Simulation summary

In2CrF4 in #139 / r2SCAN+U / Cr local moment: 3.01 Bohr magnetons
TiNb2In2 in #166 / r2SCAN / Ti local moment: 0.37 Bohr magnetons / Nb local moment: 0.04 Bohr magnetons
MnPSe4 in #12 / r2SCAN+rVV10 / Mn local moment: 2.89 Bohr magnetons / P local moment: -0.04 Bohr magnetons
CuPdPuO6 in P-1 / r2SCAN+U / Pu local moment: 1.93 Bohr magnetons
TlCoTaS3 in #11 / r2SCAN / Co local moment: 1.45 Bohr magnetons / Ta local moment: -0.17 Bohr magnetons
NiMn2Se4 in #227 / r2SCAN / Ni local moment: -1.08 Bohr magnetons / Mn local moment: 3.78 Bohr magnetons / Se local moment: -0.14 Bohr magnetons
NaCuPdF6 in #102 / r2SCAN / Cu local moment: 0.85 Bohr magnetons
Na2Tl3RuO6 in C2/m / r2SCAN / Ru local moment: 0.96 Bohr magnetons